First-principles data

r²SCAN ΔSCF on r²SCAN+rVV10 geometries gives an O atom (in C2H7O3Sn; bonded to C and Sn, and to Zn of the surface; accepting an H bond from O) of the adsorbed product of the step O-Sn(OMe)3* + H2O → O-Sn(OH)(OMe)2* + MeOH (earlier: Sn(OMe)4 monomer binds at O-H and loses OMe as MeOH) on amorphous InGaZnO₄ with a surface OH density of 6.9 nm⁻² (adsorbed at a surface density of 0.86 × 10¹⁴ per cm²) (remark: its lab check passed, but had no case like this; one small patch, and a learned potential made the glass; the surface is metastable, as it has a lower form; the product may have lower forms) an O 1s core-level binding energy (CLBE, from the surface's pre-adsorption vacuum level, aligned to one measured peak) of 536.56 eV, a ΔBE(O 1s) vs. the substrate peak of 2.01 eV, an O 1s CLS in the initial-state approximation, relative to the substrate peak of 1.03 eV and a core-hole screening contribution to the O 1s BE shift relative to the substrate signal of 0.98 eV.

hybrid DFT (HSE06) predicts that vanadium (V, which isn't a vacancy) on Si's site in Si2N2O (space group Cmc21) (charge 0, spin 1/2, about C1 symmetry, nucleus: O with 1 Si at 1.62 Å and 1 V at 1.75 Å, 1.75 Å from the atom with the most spin) has a ¹⁷O A-tensor eigenvalue of smallest magnitude of -1.18 MHz, a ¹⁷O HFC principal value Aii (second largest in magnitude) of 6.77 MHz, a largest-magnitude principal value of the ¹⁷O hyperfine tensor of 11.4 MHz and an A_iso^core(¹⁷O) of -0.59 MHz.

DFT (LDA) predicts that Sr₅Ti₄O₁₃:La,Na (RP structure, 1 La_Sr and 1 Na_Sr per 2 f.u.) (lowest-energy ordering found, relaxed to zero stress, SG C2, in-plane axes of the ideal Ruddlesden-Popper cell labeled a ≤ b) (remark: not checked against measurements; functionals disagree on whether it's polar; its symmetry isn't settled; includes local shifts around the defects) has a site-averaged Ti polar displacement δa of 0.000 Å, an average polar displacement of Ti along b of 0.000 Å and an average Ti polar off-centering along c of 0.046 Å.

binary-encounter-Bethe (BEB) theory on G0W0 levels//ωB97X-D3(BJ) predicts that gaseous GeFI (name: fluoroiodogermylene) (remark: not checked against measurements) has a Maxwell-averaged electron ionisation rate coefficient ⟨σv⟩ at Te = 2 eV of 4.5e-16 m³/s, a Maxwell-averaged electron ionisation rate coefficient ⟨σv⟩ at Te = 3 eV of 3.3e-15 m³/s, a Maxwell-averaged electron ionisation rate coefficient ⟨σv⟩ at Te = 5 eV of 1.9e-14 m³/s and a Maxwell-averaged electron ionisation rate coefficient ⟨σv⟩ at Te = 10 eV of 8.3e-14 m³/s.